We ran HSE on K$_{2}$SrNi(NO$_{2}$)$_{6}$ (Fm$\bar{3}$, No. 202) and found that its calculated E$_{gap}$ is 3.79 eV.

We ran r²SCAN+rVV10 on CsRbGeSe$_{2}$S (C2/m, No. 12) and found that its calculated E$_{gap}$ is 1.99 eV.